Calculated properties

| Crystal | Space group | Theory | Result |
|---|---|---|---|
| ScWMoO6 | P-31c | r2SCAN+U | closest W–O contact distance 1.92 Å; closest Sc–O contact distance 2.10 Å; closest Mo–O contact distance 2.15 Å |
| C<sub>8</sub>H<sub>7</sub>BrO | Cc | r2SCAN+rVV10 | closest C–H contact distance 1.08 Å; closest C–O contact distance 1.23 Å; C–C nearest-neighbor distance 1.39 Å; closest C–Br contact distance 1.89 Å |
| Sr2Pt4Si2As | I-4m2 | DFT-r2SCAN | closest Pt–Si contact distance 2.32 Å; closest Pt–As contact distance 2.47 Å; closest Sr–Pt contact distance 3.18 Å |
| strontium aluminum titanium oxide SrAl<sub>2</sub>TiO<sub>6</sub> | C2/c | DFT-r2SCAN | closest Al–O contact distance 1.81 Å; closest Ti–O contact distance 1.81 Å; closest Sr–O contact distance 2.50 Å |